First-principles data

Q: What does ωB97M-V//ωB97X-D3(BJ) give for gaseous Cp (name: cyclopentadienyl radical)?
A: The C 2p weight in the hole orbital created by vertical ionization is 99 % and the rms radius of the hole orbital for vertical ionization is 1.6 Å.

Q: What does ωB97M-V//ωB97X-D3(BJ) give for the gas-phase oxidative addition IrCp(CO) + HCl → IrHCpCl(CO) (remark: this method missed its lab check on transition metals' reaction enthalpies; strong spin-orbit coupling is left out)?
A: The ΔH_rxn at 298 K is -234.9 kJ mol⁻¹, the molar Gibbs energy change on reaction at 100 °C and a pressure of 1 bar is -175.8 kJ mol⁻¹, the molar Gibbs energy change on reaction at 200 °C and a pressure of 1 bar is -159.6 kJ mol⁻¹, the molar Gibbs energy change on reaction at 300 °C and a pressure of 1 bar is -143.5 kJ mol⁻¹ and the molar Gibbs energy change on reaction at 400 °C and a pressure of 1 bar is -127.4 kJ mol⁻¹.

Q: What does CCSD(T)-corrected RPA+rSE//r2SCAN+rVV10 give for AlMe2Cl adsorbed on bare β-Si3N4(0001) (intact molecule, surface coverage 0.67 nm^-2) (remark: not checked against measurements; counts from the monomer, though the vapour can be largely dimers; the surface is metastable, as it has a lower form; at best metastable, as a reacted form is lower in r2SCAN+rVV10)?
A: The adsorption energy E_ads (negative = exothermic) is -4.11 eV.

Q: What does scalar-relativistic MP2 give for an isolated pair of neutral O and Mn atoms (lowest electronic state found, head-on collision, by centre-of-mass energy) (remark: not checked against measurements)?
A: The r_min at 1000 eV is 0.3721 Å and the r_min at 3000 eV is 0.2309 Å.

Q: What does RPBE//r2SCAN+rVV10 give for the ligand transfer O* + CF4 → O-CF3* + F*, which hands F to a top Zn atom (originally bonded to 3 O) on bare wurtzite ZnO(10-10) (1.34 nm² cell) (remark: not checked against measurements)?
A: The pre-reaction adsorption energy, negative for a bound state is 0.18 eV and the energy of the product relative to the separated reactants is -0.79 eV.

Q: What does hybrid DFT (HSE06) give for interstitial Be in bixbyite In2O3 in Ia-3 (in the lowest form on its migration path) (remark: a rival form or path lies close; not checked against measurements)?
A: The relaxation volume ΔV_rel of the +2 charge state, Fermi energy at the valence band edge is 11.5 Å3 and the relaxation volume (charge state +2, electron reservoir at the CBM) is 23.3 Å3.

Task: estimate the optB88-vdW//rev-vdW-DF2 result for the reaction Ni(CO)4* → Ni(CO)3* + CO* on Al/Ni-terminated NiAl(110) precovered with 4.3 CO per nm² (slab area 0.94 × 10⁻¹⁴ cm² per cell) (remark: the same calculation in rev-vdW-DF2 missed its lab check on clean surfaces' barriers; an adsorbed state may be short-lived; it may split as it lands).
Answer: activation energy from the adsorbed reactant 0.13 eV

Q: What does DFT (r2SCAN) give for Li migration by the interstitial mechanism in InGaZnO4 in P2/m (with its cations ordered, path: the lowest for long-range travel along one line, charge +1) (remark: not checked against measurements)?
A: The migration energy ΔEm is 0.33 eV.

Q: What does PBE0-D3(BJ)/SMD//B3LYP-D4 with 12 explicit outer waters give for the protolytic equilibrium [Ta(H3SiO4)(OH)4(H2O)] ⇌ [TaO(H3SiO4)(OH)3(H2O)]⁻ + H⁺ in aqueous medium (ligand, in any protonation state: silicate) (remark: the same calculation in ωB97M-V/SMD missed its lab check; the method's mean absolute error on like measurements is 2.2 log units)?
A: The −log₁₀ Ka (T = 25 °C) is 6.4.

Task: estimate the r2SCAN+rVV10 with HSE06 band edges result for the point defect As_Hf in 1T-hafnium disulfide (atoms exchanged with reservoirs of the pure elements) (remark: not checked against measurements).
Answer: defect formation energy at mid-gap 5.40 eV and most stable charge state with the Fermi level at midgap -1 e

Q: What does r2SCAN + Landauer transport give for the Σ99 (7 7 10)[1-10] symmetric tilt grain boundary in bcc Ta (remark: this method missed its lab check; may depend on the cell's size; may not be converged)?
A: The resistance-area product is 0.648 fΩ m², the electron reflection coefficient R (mean) is 52.7 % and the Landauer–Büttiker conductance per unit area is 0.8129 ×10¹⁵ S/m².

Q: What does DFT (r2SCAN) give for an interstitially incorporated N2 molecule in amorphous indium-gallium oxide (In:Ga molar ratio of 1:1) (net charge 0, intact N2 molecule, not metal-bound at either N) (remark: a learned potential made the glass)?
A: The interatomic distance in the N–N bond is 1.095 Å, the highest harmonic vibrational frequency of the defect atoms (host fixed) is 2369 cm^-1 and the avg. Bader charge per atom of that N is -0.06 e.

Q: What does r2SCAN+rVV10 give for HCl on H-terminated 4H-SiC(0001), all top-layer Si dangling bonds capped by H (intact molecule, surface coverage 1.02 nm^-2)?
A: The closest-contact distance between adsorbate H and surface H atoms not bonded to each other is 1.92 Å and the maximum change in Cl–H bond length upon adsorption is 0.006 Å.

Task: estimate the CCSD(T)//ωB97X-D3(BJ) result for the ligand-exchange pathway from BF3 + BCl3 to BClF2 + BCl2F in the gas phase (remark: not checked against measurements).
Answer: enthalpy of the singlet transition state for step 2 of 2 relative to the separated reactants at 298 K 66.8 kJ mol⁻¹

Q: What does HSE06 + Boltzmann transport with a constant relaxation time give for LuNiGe in Pnma (geometry optimized at the r²SCAN level, axis convention b < a < c) (remark: the same calculation in r2SCAN missed its lab check on Hall coefficients for a constant mean free path; so anisotropic that a polycrystal's value can lie far from the mean)?
A: The 295 K ordinary Hall coeff. (low field, B along a, − for electrons, + for holes) is 5.67 ×10⁻¹⁰ m³/C, the initial slope dρ_H/dB of the ordinary Hall resistivity for B ∥ b at 295 K (negative if electron-like) is 0.532 ×10⁻¹⁰ m³/C, the 295 K low-field ordinary Hall coefficient (B along c, electrons negative, holes positive) is 2.72 ×10⁻¹⁰ m³/C and the directionally averaged low-field Hall coefficient R0 at T = 295 K is 2.98 ×10⁻¹⁰ m³/C.

Q: What does DFT (r2SCAN) give for Ir interstitial in hydrogenated amorphous silicon nitride (a-SiN:H, 20 at.% H) (q = +3, EF = Eg/2 above the VBM, average of the lowest-energy sites of all cells) (remark: not checked against measurements; the glass is a bond-switching model; the glass settled further in some cells)?
A: The E_sol (ref. bulk Ir) is 6.51 eV and the solution energy relative to a free Ir atom is -0.60 eV.

Q: What does r2SCAN + Boltzmann transport with a constant mean free path give for Ca6Cu2Sn7 in C2/m (r2SCAN structure, axes b < c < a) (remark: this method missed its lab check; so anisotropic that a polycrystal's value can lie far from the mean)?
A: The Hall carrier density at 295 K from the absolute value of the average Hall coefficient is 0.528 ×10²² cm⁻³ and the Hall-effect mobility at 295 K per nm of carrier mean free path is 3.99 cm² V⁻¹ s⁻¹.

Q: What does ωB97M-V//ωB97X-D3(BJ) give for the gas-phase dissociative ionization e⁻ + BMeBr2 → BMeBr + Br⁺ + 2 e⁻ (remark: not checked against measurements)?
A: The 0 K thermochemical limit for the reaction is 16.10 eV.

Q: What does r2SCAN+rVV10 give for an O_3≡Si• defect near the interface of SiO2 on the polar faces of 4H-SiC (4.6 Å into the amorphous SiO2 from interface 1, the Si face, (0001), of 4H-SiC against SiO2, total charge 0, reaction: Si-H + NH3 → Si-NH2 + H2) (remark: one path at one site in one model; an end point may not be fully relaxed; not checked against measurements)?
A: The reverse barrier is 2.36 eV.

Q: What does r2SCAN+rVV10 give for an unsupported 8-cation-layer (011) slab cleaved from ferroelectric o-HfO2 (Pca21) (polar axis ∥ c, O→N substitution on the (+) face and H⁺ added on the (−) face, 1 each per cell (37 Å²)) (remark: not checked against measurements)?
A: The relaxation of the metal-layer spacing d_7,8 compared with the bulk crystal (first layer on the positive side of the polarization) is -9.8 %.

Task: estimate the HSE06 on r2SCAN geometries result for a Ga atom (bonded to 4 O; 2.99 Å from the defect) at an O vacancy holding one H (charge +1; as H on metal; the missing O was bonded to 1 In, 2 Ga and 1 Zn; nearest metals Zn at 1.9 Å, In at 2.0 Å, Ga at 2.4 Å, Ga at 2.9 Å and Ga at 3.2 Å) in a-In–Ga–Zn–O with cation ratio In:Ga:Zn = 1:2:1 (remark: such values missed their lab check; a learned potential made the glass; includes a lasting rearrangement of the glass).
Answer: nuclear quadrupole coupling constant C_Q of ⁷¹Ga 13.2 MHz

Task: estimate the r2SCAN on r2SCAN+rVV10 geometries result for a free-standing (110) film of 10 cation layers cut from rock salt (Fm-3m) MgO (at -2% biaxial strain, bare) (remark: not checked against measurements).
Answer: E_surf (mean of both faces, relative to the equally strained crystal) 2.57 J/m², energy relative to the bulk rock salt (Fm-3m) phase without strain 405.1 meV per cation, energy of the equally strained crystal that it was cut from relative to the bulk rock salt (Fm-3m) phase without strain 23.7 meV per cation and magnitude of the vacuum potential step across the slab 0.00 eV

Task: estimate the B3LYP-D4/C-PCM result for the third transition state in the aqueous cleavage of the Si-Ge bond of SiH2(OH)-Ge(GeH3)3 (a cluster model of SiGe) by F⁻ (3 further explicit waters, etchant at 1 mol/L, associative path; at this point: H transfer).
Answer: Si-Ge bond distance (bond to the leaving group) 4.113 Å and magnitude of the imaginary wavenumber 1344 cm^-1

Q: What does r2SCAN-D4//ωB97X-D3(BJ) give for the gas-phase dissociation Se(iPr) → Se + iPr (remark: not checked against measurements)?
A: The bond dissociation energy (BDE) at 0 K is 2.44 eV.